Simulation summary

DFT (PBEsol) predicts that NiSrF6 (space group R-3m, #166) ((11-20) plane strained biaxially by -3%) has an ε(0) of 11.4. r2SCAN+D3(BJ)-ATM gives BaO4I2 (space group Ccce, #68) (remark: doubtful) an ε(0) of 8.2. DFT (PBEsol) predicts that PtHfBa2O6 (space group Fm-3m, #225) has an ε(0) of 19.7. DFT (r2SCAN) predicts that Zn3BeS2Se2 (space group Amm2, #38) has an ε(0) of 8.7. DFT (r2SCAN) predicts that CsBrF2 (space group R-3m) (-1.5% biaxial strain in the (0001) plane) has an ε(0) of 6.5. DFT (PBEsol) predicts that CdMgSi2As4 (space group I-4, #82) (+2.4% strain along [110], no Poisson relaxation) (remark: doubtful) has an ε(0) of 14.6. DFT (PBEsol) predicts that AlY3N4 (space group R3m, #160) has an ε(0) of 13.4. DFT (PBEsol) predicts that Sr4N2HI (space group R-3m, #166) has an ε(0) of 18.4.